{"compound": "Al8PAs5Sb2", "space_group": "Pm", "system": "neutral P-on-As antisite (site 5 of 5), 48-atom cell", "method": "r²SCAN", "calculated width of the largest electronic gap close to EF [eV]": 1.194, "calculated highest occupied to lowest unoccupied eigenvalue gap [eV]": 1.194}
{"compound": "Si11C", "space_group": "Pmm2", "system": "neutral interstitial silicon (Si_i), 48-atom host supercell", "method": "GFN1-xTB (tight binding)", "calculated width of the largest electronic gap close to EF [eV]": 0.399, "calculated highest occupied to lowest unoccupied eigenvalue gap [eV]": 0.399}
{"compound": "TeOSe", "space_group": "P21/m", "system": "P substituting for Se, 1 in 8", "method": "r²SCAN+D3(BJ)", "calculated width of the largest electronic gap close to EF [eV]": 0.696, "calculated highest occupied to lowest unoccupied eigenvalue gap [eV]": 0.564}
{"compound": "YSc5InN7", "space_group": "Cm", "system": "neutral Sc vacancy (site 4 of 5), 28-atom cell", "method": "r²SCAN+D3(BJ)", "remark": "doubtful: the moment doesn't fit the electron count, so bands are partly filled on this k-mesh", "calculated width of the largest electronic gap close to EF [eV]": 1.279, "calculated highest occupied to lowest unoccupied eigenvalue gap [eV]": 0.000}
{"compound": "K2CaMgAs2", "space_group": "P-4m2", "system": "Se substituting for As, 1 in 8", "method": "HSE06", "calculated width of the largest electronic gap close to EF [eV]": 1.589, "calculated highest occupied to lowest unoccupied eigenvalue gap [eV]": 0.000}
{"compound": "Y3AlO6", "space_group": "R-3", "method": "HSE12", "calculated width of the largest electronic gap close to EF [eV]": 6.833, "calculated highest occupied to lowest unoccupied eigenvalue gap [eV]": 6.833}
{"compound": "Rb2Li2ThO4", "space_group": "C2/m", "system": "S substituting for O (4-fold site), 1 in 16", "method": "DD-RSH-CAM", "calculated width of the largest electronic gap close to EF [eV]": 6.333, "calculated highest occupied to lowest unoccupied eigenvalue gap [eV]": 6.333}
{"compound": "MgSb4Te7", "space_group": "P-3m1", "system": "neutral magnesium vacancy (VMg), 48-atom host supercell", "method": "HSE06+D3(BJ)", "calculated width of the largest electronic gap close to EF [eV]": 0.377, "calculated highest occupied to lowest unoccupied eigenvalue gap [eV]": 0.000}